Computed values

| crystal | space group | system | method | remark | surface energy per unit area [J m⁻²] | experimental value |
|---|---|---|---|---|---|---|
| tetragonal MoFeCuMg | P4mm | (110) facet, 5.6 Å film | RPBE | doubtful: it includes the strain energy of another functional's geometry | 1.73 | - |
| orthorhombic TiTaAl4 | Amm2 | (010) facet, 7.7 Å film | r2SCAN meta-GGA | doubtful: it includes the strain energy of another functional's geometry | 1.92 | - |
| SiC | R-3m | (11-20) surface, 6.1 Å film | PET-OMAD-S (machine-learned potential) | - | 2.53 | SiC (phase not stated): mean surface energy 2.8 J/m² (ceramic) |
| monoclinic Ti2GeSi3 | C2 | (100) facet, 4.2 Å film | vdW-DF-cx | doubtful: it includes the strain energy of another functional's geometry | 1.85 | - |